| Formula | Space group | Case | Functional | Remark | Result |
|---|---|---|---|---|---|
| CuAl2 | I4/mcm | randomly placed S atoms on Al sites, 6.2 per 100 lattice sites, or 9% of the Al sites, atoms at rest, averaged over directions | PBEsol + Kubo-Greenwood | many defects may have changed form on relaxing | electrical resistivity in the T → 0 limit 54.9 μΩ-cm; residual electrical resistivity normalized by defect concentration 8.9 μΩ cm per % of sites |
| one adsorbed Na atom on the bare (100) surface of TiN | - | - | transition-state theory on rev-vdW-DF2 with r2SCAN+rVV10's prefactor | the same calculation in r2SCAN+rVV10 missed its lab check on barriers; the program warned about an electronic state; only a scale, as the barrier is under 3 kT | hopping rate per path in the easiest direction at 100 °C 1.2e+11 s⁻¹; hopping rate per path in the easiest direction at 250 °C 2.7e+11 s⁻¹; hopping rate per path in the easiest direction at 400 °C 4.3e+11 s⁻¹ |